First-principles data

crystal  space group  functional  remark  net magnetic moment μ [μB per atom]
Ba3Ir4Sn4  I-43m  r²SCAN+rVV10  -  0.0
orthorhombic CsN₂  Immm  r²SCAN+rVV10  the magnetic order is undecided  0.0
monoclinic InLu₃Se₅  P2₁/m  r²SCAN+rVV10  -  0.0
orthorhombic CrCa₁₉S₂₀  Aem2  r2SCAN  the magnetic order is undecided  0.1
trigonal Bi₂Pd₃Cs  P-3m1  r²SCAN+rVV10  -  0.0
trigonal lithium aluminum disulfide  P3m1  r²SCAN+rVV10  -  0.0
rhombohedral SnNa₈O₆  R-3  r²SCAN+rVV10  -  0.0
ZnSc2S4  Fd-3m  r2SCAN  -  0.0
monoclinic Pt₂Ba₂Li  C2/c  r2SCAN  -  0.0
hexagonal Pt₂IrCa₃Sr₃  P-62m  BEEF-vdW  -  0.0
Pt2SnSb  Pnma  r2SCAN  -  0.0
cubic CuK₃O  Pm-3m  r²SCAN+rVV10  -  0.0
rhombohedral Al₂Li₂CO₂  R-3m  r2SCAN  -  0.0
orthorhombic Ru₂MoZrP₂  Pmn2₁  PBEsol  -  0.0
hexagonal BaLiP  P-6m2  r2SCAN  -  0.0
LaPt4B  P6/mmm  r²SCAN+rVV10  -  0.0
cubic Y₂CaO₄  Fd-3m  r2SCAN  -  0.0
BaAg2GeS4  I-42m  r2SCAN  -  0.0
KSbO2  C2/c  r2SCAN  -  0.0
Cu3Au-type La3In  Pm-3m  PBEsol  -  0.0
trigonal LaCaNaCl₆  P3  r2SCAN  -  0.0
tetragonal RuSc₂  I4/mmm  PBE  -  0.0
half-Heusler BiAuCa  -  r2SCAN  -  0.0
orthorhombic MgY₂BaO₅  Immm  r2SCAN  -  0.0